* Ge3Si2O25P6 (P-31c): DFT (r2SCAN) energy above hull 0.0 meV/atom, cohesive energy 5.45 eV/atom, density 3.14 g/cm³
* MnLi2Br4 (Cmmm): r2SCAN+U elastic constant (C44) 15.5 GPa, elastic constant (C55) 10.1 GPa, elastic constant (C66) 14.8 GPa
* AgPd3Ba4 (Pmm2): DFT (r2SCAN) nearest neighbours (Pd–Ag) 2.86 Å, nearest neighbours (Pd–Pd) 2.95 Å, nearest neighbours (Ba–Pd) 3.27 Å
* NaKS3 (Cmc2_1): r2SCAN with spin–orbit coupling valence spin splitting 0.00 meV, conduction spin splitting 0.00 meV
* LaRh2Bi2 (P4/nmm): DFT (r2SCAN) resistivity times mean free path along worst axis 29.9 ×10⁻¹⁶ Ω m², spin polarisation of current 19 %
* SnBSe3 (P1): r2SCAN+rVV10 elastic constant (C24) 4.2 GPa, elastic constant (C25) 2.0 GPa, elastic constant (C26) -9.7 GPa, elastic constant (C34) -7.9 GPa, elastic constant (C35) -2.6 GPa, elastic constant (C36) 0.6 GPa
* InHf2N (P6_3/mmc): DFT (r2SCAN) colour CIELAB (L*) 78, colour CIELAB (a*) -3, colour CIELAB (b*) -3, colour CIELAB (C*) 4
* Ca3HgCl8 (R-3m): r2SCAN with spin–orbit coupling r2SCAN gap with the coupling 2.76 eV
* ZnSn2O10P2 (Fdd2): DFT (r2SCAN) mean electron mass 0.43 electron masses
* NiNa2SeS (Cmc2_1): DFT (r2SCAN) hole mass (along a) 1.9 m_e, hole mass (along b) 3.6 m_e, hole mass (along c) 4.2 m_e
* C20H34N4O18U2 (P-1): r2SCAN+rVV10 field gradient Vzz (U) 107 ×10²¹ V/m², field gradient's asymmetry (U) 0.16
* PtK2As2 (Cmcm): r2SCAN+rVV10 shear modulus 13.8 GPa, Young's modulus 35.2 GPa, Poisson ratio 0.28, density 5.15 g/cm³, hydrostatic bulk modulus 26.0 GPa, universal anisotropy index 0.80
* C11H21O2P (P-1): hybrid DFT (HSE06) theoretical band gap 5.3 eV
* 1T-PtSe2: r2SCAN+rVV10 bulk over shear modulus 1.50, longitudinal sound speed 3.06 km/s, transverse sound speed 1.82 km/s, mean sound speed 2.01 km/s, Debye temperature 216 K, minimum lattice thermal conductivity 0.49 W/(m K)
* Cd2Rb3Cl2F5 (I4/mmm): DFT (r2SCAN) shear modulus 17.2 GPa, Young's modulus 44.5 GPa, Poisson ratio 0.30, density 4.30 g/cm³, hydrostatic bulk modulus 35.3 GPa, universal anisotropy index 1.4
* V3AuO9 (C2/c): r2SCAN shifted to the HSE06 gap refractive index at 589 nm (along b) 2.11, refractive index at 589 nm (at 56° from a) 2.19, refractive index at 589 nm (at 24° from c) 2.33